HSE06 gives the Ge–Ge complex (Ge_Y–Ge_Y) in cubic Y2O3 [Ia-3] (charge +1, spin 1/2, on the Y site with 6 O at a mean 2.28 Å and the Y site with 6 O at a mean 2.28 Å, about C1 symmetry, nucleus: O with 1 Ge at 1.85 Å and 3 Y at 2.36 to 2.47 Å, 1.85 Å from the atom with the most spin) (remark: this charge is never the stable one) an isotropic hyperfine parameter a for ¹⁷O of -32.3 MHz, an anisotropic ¹⁷O hyperfine coupling constant b (A∥ = a + 2b) of -9.93 MHz, a ¹⁷O quadrupole coupling constant of -4.97 MHz, a nuclear quadrupole coupling asymmetry η of 0.15, a Voronoi spin population of the atom of 0.060 electrons and an integrated s spin density inside the atomic PAW sphere of 0.004 electrons.
DD-PBE0 on HSE06 geometries predicts that the W–H complex (W_Hf–H_i) in baddeleyite-type HfO2 (charge -1, spin 1, about C1 symmetry, nucleus: O with 2 Hf at 2.02 to 2.10 Å, 1 W at 2.04 Å and 1 H at 2.13 Å, 2.04 Å from the atom with the most spin) has an isotropic hyperfine parameter a for ¹⁷O of 2.21 MHz, an anisotropic ¹⁷O hyperfine coupling constant b (A∥ = a + 2b) of -2.46 MHz, a ¹⁷O quadrupole coupling constant of -2.99 MHz and a Voronoi spin population of the atom of 0.057 electrons.
HSE06 gives Ti on Hf's site next to a vacancy of Si in HfSiO4 [I41/amd] (charge -3, spin 1/2, about Cs symmetry, nucleus: O with 1 Si at 1.62 Å and 2 Hf at 2.26 to 2.27 Å, 2.21 Å from the atom with the most spin) an isotropic hyperfine parameter a for ¹⁷O of -83.6 MHz, an anisotropic ¹⁷O hyperfine coupling constant b (A∥ = a + 2b) of -14.0 MHz, a ¹⁷O quadrupole coupling constant of -3.93 MHz, a nuclear quadrupole coupling asymmetry η of 0.88, a Voronoi spin population of the atom of 0.084 electrons and an integrated s spin density inside the atomic PAW sphere of 0.010 electrons.
PBEsol on HSE06 geometries predicts that the Ge–Si complex (Ge_Al–Si_Al) in sapphire (Al2O3) (charge +1, spin 1/2, about C1 symmetry, nucleus: O with 3 Al at 1.85 to 2.00 Å and 1 Ge at 1.87 Å, 1.87 Å from the atom with the most spin) (remark: this charge is never the stable one) has an isotropic hyperfine parameter a for ¹⁷O of -94.2 MHz, an anisotropic ¹⁷O hyperfine coupling constant b (A∥ = a + 2b) of -14.1 MHz and a Voronoi spin population of the atom of 0.086 electrons.